Simulation summary

compound	symmetry	case	measured	functional	remark	result
Sn3SiGe2C6	Cm	(010) surface, 15.3 Å film	-	DFT (r2SCAN)	doubtful: it includes the strain energy of another functional's geometry	surface energy 1.98 J/m²
wurtzite AlN	-	magnesium on the aluminum site (Mg$_{\mathrm{Al}}$), on 1 of 18 sublattice sites	-	DFT (PBEsol)	-	substitution energy 3.42 eV
GeSb$_{2}$Se$_{2}$Te$_{2}$	R3m, #160	free-standing 2D crystal, 1 ML	-	DFT (LDA)	doubtful	ionization potential 5.27 eV
litharge (PbO)	-	free-standing 2D crystal, 2 layers thick	bulk PbO (α, P4/nmm): band gap 1.96 eV (direct)	HSE06@PBE	-	calculated band gap 2.98 eV
1T-TiSe$_{2}$	-	neutral interstitial selenium (Se$_{\mathrm{i}}$), 27 atoms per supercell	-	PBE+D3(BJ)	-	density of states within about 0.4 eV of the Fermi level 0.414 states/eV per atom
Au$_{2}$CuSn$_{3}$	R$\bar{3}$c, #167	-	-	DFT (PBEsol)	-	volume 21.2 Å³ per atom
HfSSe	-	neutral selenium vacancy (V$_{\mathrm{Se}}$) in a sheet, 36 atoms per supercell	-	hybrid DFT (HSE06)	doubtful	net spin moment of the cell 0.000 μB
ScZrTiTaO8	I-4	-	-	DFT (PBEsol)	doubtful: it includes the strain energy of another functional's geometry	formation energy -3.25 eV per atom